First-principles data

Q: What does r²SCAN give for Ag6Zn6In (space group P6/mmm)?
A: The resistivity × MFP, worst axis is 16.1 ×10⁻¹⁶ Ω m².

Q: What does HSE give for CoNiRh (space group I4mm)?
A: The calculated band gap is 0.00 eV.